DFT results

r2SCAN+rVV10 with HSE06 band edges gives the SrMg2Sb2(0001) (P-3m1)/SnO2(100) (P42/mnm) interface a valence band offset Ev(SrMg2Sb2) − Ev(SnO2) of 3.26 eV and a conduction band offset Ec(SrMg2Sb2) − Ec(SnO2) of 1.70 eV. r2SCAN+rVV10 with HSE06 band edges predicts that the LaCuOS(001) (P4/nmm)/Au2O3(110) (Fdd2) interface has a valence band offset Ev(LaCuOS) − Ev(Au2O3) of 0.50 eV and a conduction band offset Ec(LaCuOS) − Ec(Au2O3) of 0.86 eV. r2SCAN gives ScCu2Ga deposited on SiGe(110) an interface energy of 0.33 J/m^2. r2SCAN+rVV10 predicts that Nb2AlC(0001) (P63/mmc) on C(111) (Fd-3m) has a minimum distance across the interface d_min of 2.19 Å. r2SCAN+rVV10 gives NiAl(110) on CaZrO3(001) (orthorhombic perovskite structure) an interfacial distance of 2.15 Å. r2SCAN+rVV10 predicts that CoAsS(120) (Pca21) on AgCoO2(10-10) (P63/mmc) has an interface separation energy of 1.26 J/m^2, a minimum distance across the interface d_min of 1.75 Å and an interface dipole barrier of -0.34 eV. r2SCAN with HSE06 band edges predicts that Ti2AlN deposited on GaAs(001) (remark: this method failed a lab check: a barrier's change between two contacts on one III–V crystal; this method failed a lab check: a barrier's change between two nitrides or other such compounds on Si or Ge) has an n-SBH of 0.48 eV and a p-SBH of 0.75 eV. r2SCAN with HSE06 band edges gives the ZrO2/Re3W interface (remark: a learned potential made the glass; doubtful) a p-SBH of 3.626 eV. r2SCAN+rVV10 predicts that HfRu(110) (Pm-3m) on TiO2(101) (I41/amd) (remark: this method failed a lab check: work of separation) has an interface separation energy of 2.13 J/m^2. a dielectric-dependent hybrid+SOC gives PbSn0.25Ti0.75O3/BaZr0.75Ti0.25O3 on BaSn0.5Ti0.5O3(001) (remark: this method failed a lab check: barrier for electrons) a conduction band offset Ec(BaZr0.75Ti0.25O3) − Ec(PbSn0.25Ti0.75O3) of 0.614 eV. r2SCAN+rVV10 gives CdP2(100) (Pna21) on La2Zr2O7(110) (Fd-3m) an interface separation energy of 0.58 J/m^2, a minimum distance across the interface d_min of 2.20 Å and an interface dipole barrier of 0.82 eV. r2SCAN+rVV10 predicts that Au(001) on PtCoO2(11−20) (delafossite structure) has a work of interfacial separation per unit area of 1.86 J/m^2, a W_adh (upper limit 2 × metal surface energy) of 1.86 J/m^2, an equilibrium wetting angle θeq of 70 ° and an interfacial distance of 2.15 Å. r2SCAN+rVV10 with HSE06 band edges gives the Rb2PbCl6(111) (Fm-3m)/Li2CeN2(0001) (P-3m1) interface a valence band offset Ev(Rb2PbCl6) − Ev(Li2CeN2) of -1.47 eV and a conduction band offset Ec(Rb2PbCl6) − Ec(Li2CeN2) of -1.87 eV. r2SCAN predicts that the HfSiO4/MoZn interface (remark: a learned potential made the glass; this method failed a lab check: effective work function on HfO₂) has an effective gate work function φm,eff of 4.177 eV. r2SCAN with hybrid band edges predicts that Al0.9Y0.1O0.91N0.39 on a 4H-SiC substrate (remark: a learned potential made the glass; this method failed a lab check: barrier for electrons) has a conduction band offset Ec(Al0.9Y0.1O0.91N0.39) − Ec(4H-SiC) of 0.57 eV. r2SCAN+rVV10 gives CaAl4O7(11-1) (C2/c) on Bi2O2Se(103) (I4/mmm) an interface separation energy of 1.56 J/m^2, a minimum distance across the interface d_min of 1.80 Å and an interface dipole barrier of -0.53 eV. a dielectric-dependent hybrid+SOC predicts that the PbTi0.5Zr0.5O3/PbSn0.25Hf0.75O3 interface (substrate: PbZr0.75Ti0.25O3(001)) has a valence band offset Ev(PbZr0.5Ti0.5O3) − Ev(PbHf0.75Sn0.25O3) of 0.131 eV, a calculated Eg(PbZr0.5Ti0.5O3) of 3.165 eV and a calculated Eg(PbHf0.75Sn0.25O3) of 3.633 eV. r2SCAN+rVV10 gives Fm-3m Pd(111) on R-3m NiCl2(0001) a minimum distance across the interface d_min of 2.79 Å and an interface dipole barrier of 0.28 eV. r2SCAN+rVV10 with HSE06 band edges predicts that Immm CsO(010) on I4/m CsAgO(110) has a valence band offset Ev(CsO) − Ev(CsAgO) of 1.20 eV and a conduction band offset Ec(CsO) − Ec(CsAgO) of 1.69 eV. r2SCAN+rVV10 with HSE06 band edges gives HfPdSn(110) (F-43m) contacted by TiAl3(001) (I4/mmm) (remark: this method failed a lab check: a barrier's change between two metals on one substrate) an n-SBH of 0.17 eV and a p-SBH of 0.42 eV. r2SCAN+rVV10 gives Fm-3m NbC(100) on Pnma GeS(100) a minimum distance across the interface d_min of 2.79 Å and an interface dipole barrier of -0.19 eV. r2SCAN with HSE06 band edges predicts that Sc3Si5 deposited on AlGaN2(0001) (remark: this method failed its lab check) has an n-SBH of 1.92 eV and a p-SBH of 2.27 eV. r2SCAN+rVV10 with HSE06 band edges predicts that Cr(110) on GaN(11−20) (wurtzite structure) has an n-SBH of 0.94 eV. As measured, Cr on GaN has a Schottky barrier for electrons of 0.53 eV. r2SCAN+rVV10 gives WSTe on HfSe2 (remark: unreliable, as it has next to no gap) an Eb of 16.37 meV Å⁻², an interlayer distance of 3.681 Å and an interfacial dipole step ΔV of -0.467 eV. r2SCAN+rVV10 with HSE06 band edges gives the CaP(10-10) (P-62m)/BiFeO3(11-20) (R3c) interface a valence band offset Ev(CaP) − Ev(BiFeO3) of 2.22 eV and a conduction band offset Ec(CaP) − Ec(BiFeO3) of -0.14 eV. r2SCAN+rVV10 gives P4/mmm MnAl(101) on Fm-3m Rb2Te(110) (remark: this method failed a lab check: work of separation) an interface separation energy of 0.58 J/m^2. r2SCAN gives RhGe deposited on Cd2SeTe(001) an interface energy of 1.06 J/m^2. r2SCAN+rVV10 with HSE06 band edges predicts that Ru(10-11)/GeS monolayer (remark: the sheet didn't stay whole; this method failed a lab check: a barrier's change between two contacts, against spectra) has an n-SBH of 0.802 eV and a p-SBH of 1.598 eV. r2SCAN+rVV10 with HSE06 band edges gives P42/mnm CrO2(110) on I-42d CuGaSe2(101) (remark: this method failed a lab check: a barrier's change between two metals on one substrate) an n-SBH of 0.94 eV and a p-SBH of 0.43 eV. r2SCAN predicts that PdGa deposited on ZnO(10-10) has an interface energy of 1.10 J/m^2. r2SCAN+rVV10 gives Lu2O3(110) (Ia-3) on ZnSe(110) (F-43m) an interface separation energy of 0.70 J/m^2, a minimum distance across the interface d_min of 1.93 Å and an interface dipole barrier of -1.60 eV. r2SCAN predicts that the HfO2/MoOs interface (remark: a learned potential made the glass; this method failed a lab check: effective work function on HfO₂) has an effective gate work function φm,eff of 4.027 eV.